substitutional H impurity at a lattice site 1.8 Å beneath the (100) surface of Cu, H at the side of the vacancy, vacancy formation included by rev-vdW-DF2 (remark: this method missed its lab check on pure metals) → E_subst(H_Cu) relative to ½ H₂(g) and Cu(s) 0.58 eV, E_seg (vs. equivalent site 5.4 Å deep, negative when this site is preferred) -0.70 eV